DFT results

r2SCAN+rVV10 gives the band of the Si-Al stretch of Al bonded to two Al, C, N and Si (one mode per cell) at the reacting site after the step SiMe3* → SiMe2* + Me* (earlier: SiMe3(NMe2) dissociates at its bond to NMe2) on bare Al(111) (1.1 nm² cell) (remark: such values missed their lab check in r2SCAN+rVV10; the product may have lower forms) a harmonic wavenumber of 375 cm-1 and a harmonic wavenumber with D in place of H of 352 cm-1. r2SCAN+rVV10 gives the band of the antisymmetric deformation of CH3 bonded to N (mixed with the umbrella of CH3 bonded to N; 12 modes per cell) at the reacting site after the step O-H* + Hf(NMe2)4 → O-Hf(NMe2)3* + HNMe2 on 4H-SiC(0001), with one OH on each top Si atom (1.0 nm² cell) (remark: an idealized termination; the product may have lower forms) a harmonic wavenumber (intensity-weighted mean) of 1493 cm-1 and a harmonic wavenumber with D in place of H of 1073 cm-1.